DFT results

Compound, Case, Functional, Remark, Result
amorphous SiO2 with 4.1 OH per nm², "reaction O-[C3H9Si]* + Mo(NMe2)4 → O-Mo(NMe2)3* + [C3H9Si]NMe2 (Mo(NMe2)4 = tetrakis(dimethylamido)molybdenum) at a full inhibitor layer of (dimethylamino)trimethylsilane (bound by SiMe3(NMe2) + H* → SiC3H9* + C2H7N; 2.8 per nm²), less one molecule per cell,, 1.45 nm² cell", rev-vdW-DF2//r2SCAN+rVV10, not checked against measurements; one patch of a glass that a learned potential made; the separated products may be too high; the slab has a lower form, E(separated products) − E(separated reactants) 0.42 eV
amorphous InGaZnO4 with 6.9 OH per nm², "reaction O-Ta(NMe2)4* + H2O → O-Ta(NMe2)3(OH)* + HNMe2 (co-reactant's ligand exchange; following O-H* + Ta(NMe2)5 → O-Ta(NMe2)4* + HNMe2; the grafted Ta is bonded to two O of the surface), 1.16 nm² cell", HSE06-D3(BJ)//r2SCAN+rVV10, not checked against measurements; one patch of a glass that a learned potential made, "adsorption energy of the reactant before it reacts (negative values mean binding) -0.87 eV; E(separated products) − E(separated reactants) -0.67 eV; reaction energy ΔE, separated reactants → adsorbed products (before desorption) -0.92 eV; product desorption energy 0.25 eV"